Computed values

compound	space group	system	theory	remark	result
CuRuMoNb	F-43m, #216	-	DFT (PBEsol)	-	density of states within about 0.2 eV of the Fermi level 1.296 states/eV per atom; mean Fermi velocity 2.697 10⁵ m/s
Al2In4Sb3As3	P-4m2, #115	(001) biaxial strain, ε = -1.2%	M08-HX	-	calculated band gap 2.79 eV
K2AuCuSe2	C2/m	-1.5% biaxial strain in the (010) plane	DFT (PBEsol)	-	mean electron mass 0.36 electron masses
dibromogermane	C2/m, #12	-	hybrid DFT (HSE06)	doubtful	hole mass (harmonic mean over directions) 1.577 m_e
Ag3Ru4W	I4/mmm, #139	-	DFT (PBEsol)	-	density of states within about 0.2 eV of the Fermi level 1.272 states/eV per atom; shear modulus (Hill average) 88.44 GPa; Young's modulus (Hill average) 234.5 GPa; elastic constant C11 325.6 GPa; elastic constant C12 168.6 GPa; elastic constant C13 189.9 GPa
AuSmO3	Pm-3m, #221	-	DFT (PBEsol)	doubtful	density of states within about 0.2 eV of the Fermi level 1.799 states/eV per atom
Sb6S2Te7	C2/m, #12	-	HSE06+D3(BJ)	-	calculated smallest direct gap 0.237 eV
AuAcTeO6	P312, #149	-	DFT (PBEsol)	-	volume 15.1 Å³ per atom
MgSr2Se3	P-3m1, #164	-	DFT (PBEsol)	-	volume 26.4 Å³ per atom
Cu7Co2	P-31m, #162	-	DFT (LDA)	-	density of states within about 0.2 eV of the Fermi level 0.594 states/eV per atom; spin polarisation near the Fermi level -40.09 %; largest spin moment on one atom 1.408 μB
InLaCl6	C2/c, #15	fixed YInCl6 cell	r2SCAN+D3(BJ)	doubtful	hole mass (harmonic mean over directions) 2.464 m_e
CdSr2O2I2	C2/m, #12	-	r2SCAN+rVV10	-	volume 25.4 Å³ per atom
Ag2CuAl9	C2/m	-	HISS+SOC	-	density of states within about 0.4 eV of the Fermi level 0.254 states/eV per atom
Fe6MnGe	P-6m2, #187	+3.6% strain along [11-20], no Poisson relaxation	hybrid DFT (HSE06)	-	net moment 2.68 μB per atom
Ga2B4AsSb5	Pmm2, #25	-	DFT (PBEsol)	-	lowest optical phonon at the zone centre (negative if imaginary) 45.69 cm⁻¹
C6FI2N3O6	C2, #5	-	rVV10	-	energy of formation -0.15 eV per atom
Rb2SnPbAsBi	P3m1	P3m1 order with 0% unlike pairs	DFT (r2SCAN)	-	calculated band gap 0.38 eV
Cu2BaSi	R3m, #160	-	MACE-MPA-0 (machine-learned potential)	-	volume 22.7 Å³ per atom
Au4Mn	C2/m, #12	-	DFT (r2SCAN)	not the ground state; doubtful: it includes the strain energy of another functional's geometry	energy of formation -0.15 eV per atom
Pt9CoW2	P4/mmm, #123	-	DFT (r2SCAN)	-	transverse speed of sound in a polycrystal 2.305 km/s; elastic Debye temperature 311.5 K
BiInK2Br6	R3, #146	-	TM	-	mean electron mass 0.65 electron masses
Fe3GeTe2	P63/mmc	-	r2SCAN+rVV10	-	density of states within about 0.4 eV of the Fermi level 0.495 states/eV per atom; spin polarisation near the Fermi level -1.24 %; shear modulus (Hill average) 23.23 GPa; Young's modulus (Hill average) 60.16 GPa; elastic constant C11 145.9 GPa; elastic constant C12 83.03 GPa
ZnCaAsI	R-3m, #166	strained +5.4% in shear between [1-100] and [0001]	r2SCAN+D3(BJ)	-	hole mass (harmonic mean over directions) 0.320 m_e; energy relative to the unstrained cell 1.470 meV/atom; shear stress 0.205 GPa
ordered InAs0.25Sb0.75	Fmm2, #42	-	MACE-MPA-0 (machine-learned potential)	-	volume 34.5 Å³ per atom